formula  space group  theory  remark  ω_max(Γ) [1/cm]
monoclinic Cu₄SnPbS₆  Cm, monoclinic  GGA-PBEsol  without LO-TO splitting  325
orthorhombic Ba₃MgO₄  Pmmm, orthorhombic  GGA-PBEsol  without LO-TO splitting  457
hexagonal BaPtTe  P6₃/mmc, hexagonal  GGA-PBEsol  without LO-TO splitting  143
monoclinic CuVO₃  Cm, monoclinic  r2SCAN meta-GGA  without LO-TO splitting  957